Within r²SCAN, Pd₃P (Pnma) is found to have an incompressibility of 161 GPa.